Fe₈Zn (space group I4/mmm), (110) slab, 11.9 Å thick layer
functional: HISS
calculated band gap: 0.00 eV

RhPdAs, thin (10-10)-oriented layer, ~11 Å thick, indexed on the ordered crystal's axes, outermost Pd replaced by Cu
functional: HISS
density of states within about 0.2 eV of the Fermi level: 0.220 states/eV per atom